Computed values

| Crystal | Symmetry | Case | Method | Remark | Result |
|---|---|---|---|---|---|
| Cs3 Po1 S1 Tl1 | Pmn21 | - | optB86b-vdW | - | volumetric mass density 5.39 g cm⁻³; decomposition energy (negative if stable) -4 meV per atom |
| cesium magnesium tin sulfide (Cs2MgSnS4) | C2 | - | r²SCAN+rVV10 | - | magnetic moment 0.00 Bohr magnetons per atom |
| Al1 Cl1 O1 | Pmmn | start: r²SCAN | G0W0 from r²SCAN | - | smallest vertical quasi-particle gap at the G₀W₀ level with an r²SCAN reference 9.29 eV; difference between the direct and fundamental band gaps (G0W0 from r2SCAN) 0.13 eV |
| claudetite (As2O3) | - | - | DD-r²SCANH with spin-orbit coupling | - | difference between the lowest direct and fundamental band gaps (E_dir − Eg) in DD-r2SCANH 0.22 eV |
| titanium antimonide (Ti5Sb3) | P63/mcm | - | DFT (PBEsol) | the magnetic order is undecided | magnetic moment 0.09 Bohr magnetons per atom |
| lanthanum beryllium arsenide (LaBe3As3) | P-31m | - | DFT (r2SCAN) | - | volumetric mass density 4.79 g cm⁻³; cohesive energy 4.08 eV/atom |
| Na2BeSi5O12 | C2 | - | DFT (r2SCAN) | - | volume per atom 9.8 Å3/atom |
| CsPdF5 | P1 | no spin | r²SCAN+rVV10 | - | bulk modulus B 25 GPa |